{"formula": "Hf(MeCp)2Me(OMe) adsorbed on bare Ru(0001)", "case": "not dissociated, surface concentration 0.63E14 cm-2", "xc": "rev-vdW-DF2", "remark": "the same calculation in r2SCAN+rVV10 missed its lab check; partly dissociated, with a bond stretched by over 18%; at best metastable, as a reacted form is lower in r2SCAN+rVV10", "adsorption energy (negative if bound) [eV]": -1.93}
{"formula": "AlMe2Cl adsorbed on bare Si0.5Ge0.5(100), with buckled dimers (p(2×2))", "case": "not dissociated, surface concentration 0.82E14 cm-2", "xc": "r2SCAN+rVV10", "remark": "this method missed its lab check; one random arrangement of the alloy; counts from the monomer, though the vapour can be largely dimers; at best metastable, as a reacted form is lower in r2SCAN+rVV10", "adsorption energy (negative if bound) [eV]": -1.83}
{"formula": "SiHCl3 adsorbate on NiSi2(111), Si-terminated", "xc": "rev-vdW-DF2", "remark": "this method missed its lab check", "adsorption energy (negative if bound) [eV]": -0.39, "formation energy (against HCl(g), SiH4(g) and H2(g)) [eV]": -2.81}
{"formula": "AlMe2Cl adsorbed on hydroxylated monoclinic ZrO2(-111), with 2.3 terminal OH, 2.3 bridging OH and 2.3 H2O per nm²", "case": "not dissociated, surface concentration 0.75E14 cm-2", "xc": "r2SCAN+rVV10", "remark": "not checked against measurements; counts from the monomer, though the vapour can be largely dimers; a bond of the surface opens", "adsorption energy (negative if bound) [eV]": -2.27}
{"formula": "Hf(NEtMe)4 adsorbed on amorphous HfO2 with 6.7 OH per nm²", "case": "not dissociated, surface concentration 0.42E14 cm-2", "xc": "rev-vdW-DF2//r2SCAN+rVV10", "remark": "not checked against measurements; partly dissociated, with a bond stretched by over 18%; one small patch, and a learned potential made the glass; at best metastable, as a reacted form is lower in r2SCAN+rVV10", "adsorption energy (negative if bound) [eV]": -1.38}
{"formula": "EtNH2 adsorbed on a free monolayer of MoS2", "case": "not dissociated, surface concentration 0.72E14 cm-2", "xc": "ωB97M-V//r2SCAN+rVV10", "remark": "not checked against measurements", "adsorption energy (negative if bound) [eV]": -0.35}
{"formula": "Hf(NEt2)4 adsorbed on hydroxylated α-Al2O3(0001), with 15.3 bridging OH per nm²", "case": "coverage 0.73 per nm², intact", "xc": "rev-vdW-DF2//r2SCAN+rVV10", "remark": "not checked against measurements", "adsorption energy (negative if bound) [eV]": -1.05}
{"formula": "Al(CH3CH(CH2)CH3)2(iPr-amd) adsorbed on Al-terminated θ-CuAl2(001)", "case": "iPr-amd: N,N'-diisopropylacetamidinate", "xc": "r2SCAN+rVV10//rev-vdW-DF2", "remark": "the same calculation in rev-vdW-DF2 missed its lab check", "adsorption energy (negative if bound) [eV]": -1.09, "formation energy (against Al(s), CH4(g), NH3(g) and H2(g)) [eV]": 10.92}
{"formula": "Hf(NEt2)4 adsorbed on amorphous SiO2 with 4.1 F per nm²", "case": "coverage 0.69 per nm², intact", "xc": "r2SCAN+rVV10", "remark": "not checked against measurements; one small patch, and a learned potential made the glass; the surface is metastable, as it has a lower form", "adsorption energy (negative if bound) [eV]": -1.35}
{"formula": "cyclo[C(CHCH2)CHCHCHCHCH] adsorbed on Mo(321)", "xc": "optB88-vdW//rev-vdW-DF2", "remark": "the same calculation in rev-vdW-DF2 missed its lab check", "adsorption energy (negative if bound) [eV]": -3.63, "formation energy (against CH4(g) and H2(g)) [eV]": 5.16}
{"formula": "Hf(OMe)4 adsorbed on bare β-Mo2N(001)", "case": "not dissociated, surface concentration 0.69E14 cm-2", "xc": "r2SCAN+rVV10", "remark": "this method missed its lab check; counts from the monomer, though the vapour can be largely dimers; the surface is metastable, as it has a lower form", "adsorption energy (negative if bound) [eV]": -4.29}
{"formula": "AlMe3 adsorbed on a free monolayer of WS2", "case": "not dissociated, surface concentration 0.72E14 cm-2", "xc": "rev-vdW-DF2//r2SCAN+rVV10", "remark": "not checked against measurements; counts from the monomer, though the vapour can be largely dimers", "adsorption energy (negative if bound) [eV]": -0.50}
{"formula": "H2S adsorbed on β-Si3N4(0001) with 6.0 NH2 and 6.0 NH per nm²", "case": "coverage 0.67 per nm², intact", "xc": "ωB97M-V//r2SCAN+rVV10", "remark": "not checked against measurements", "adsorption energy (negative if bound) [eV]": -0.28}
{"formula": "SiMe3(NEt2) adsorbed on Si(100)-(2×1), with one H on each dimer atom", "case": "coverage 0.85 per nm², intact", "xc": "r2SCAN+rVV10", "remark": "not checked against measurements", "adsorption energy (negative if bound) [eV]": -0.55}
{"formula": "Hf(NMe2)4 adsorbed on bare In0.5Ga0.5As(110)", "case": "not dissociated, surface concentration 0.51E14 cm-2", "xc": "RPBE-D3//r2SCAN+rVV10", "remark": "the same calculation in r2SCAN+rVV10 missed its lab check; the alloy is an ordered stand-in", "adsorption energy (negative if bound) [eV]": -1.38}
{"formula": "NO adsorbed on Al/Rh-terminated RhAl(110)", "xc": "r2SCAN+rVV10//rev-vdW-DF2", "remark": "the same calculation in rev-vdW-DF2 missed its lab check", "adsorption energy (negative if bound) [eV]": -1.65, "formation energy (against NH3(g), H2O(g) and H2(g)) [eV]": 2.81}
{"formula": "Hf(OMe)4 adsorbed on bare W(110)", "case": "not dissociated, surface concentration 0.88E14 cm-2", "xc": "vdW-DF2", "remark": "the same calculation in r2SCAN+rVV10 missed its lab check; counts from the monomer, though the vapour can be largely dimers", "adsorption energy (negative if bound) [eV]": -2.28}
{"formula": "InCp adsorbed on hydroxylated bixbyite In2O3(111), with 3.4 bridging OH per nm²", "case": "not dissociated, surface concentration 0.56E14 cm-2", "xc": "rev-vdW-DF2//r2SCAN+rVV10", "remark": "not checked against measurements", "adsorption energy (negative if bound) [eV]": -0.79}
{"formula": "NO adsorbed on hydroxylated rutile SnO2(110), with 4.7 terminal OH and 4.7 bridging OH per nm²", "case": "coverage 0.78 per nm², intact", "xc": "HSE06-D3//r2SCAN+rVV10", "remark": "not checked against measurements; the gap nearly closes, so it's sensitive to the cell and method; depends on the slab's thickness", "adsorption energy (negative if bound) [eV]": -0.18}
{"formula": "BuNH2 adsorbed on bare α-MoO3(010)", "case": "coverage 0.77 per nm², intact", "xc": "rev-vdW-DF2//r2SCAN+rVV10", "adsorption energy (negative if bound) [eV]": -0.53}
{"formula": "In(CH3)3 adsorbate on the bare Cu(111) surface", "case": "not dissociated, surface concentration 1.14E14 cm-2", "xc": "vdW-DF2", "remark": "the same calculation in r2SCAN+rVV10 missed its lab check; at best metastable, as a reacted form is lower in r2SCAN+rVV10", "adsorption energy (negative if bound) [eV]": -0.55}
{"formula": "H2O adsorbate on RuAl(100), Al-terminated", "xc": "r2SCAN+rVV10//rev-vdW-DF2", "remark": "the same calculation in rev-vdW-DF2 missed its lab check", "adsorption energy (negative if bound) [eV]": -0.69}
{"formula": "cyclo[C(CHCH3)CHCHCHCH] adsorbed on Ru/Si-terminated CsCl-type RuSi(110)", "xc": "RPBE//rev-vdW-DF2", "remark": "the same calculation in rev-vdW-DF2 missed its lab check", "adsorption energy (negative if bound) [eV]": -0.13, "formation energy (against CH4(g) and H2(g)) [eV]": 8.90}
{"formula": "EtSH adsorbed on bare Co(0001)", "case": "coverage 1.19 per nm², intact", "xc": "rev-vdW-DF2", "remark": "the same calculation in r2SCAN+rVV10 missed its lab check; at best metastable, as a reacted form is lower in r2SCAN+rVV10", "adsorption energy (negative if bound) [eV]": -1.29}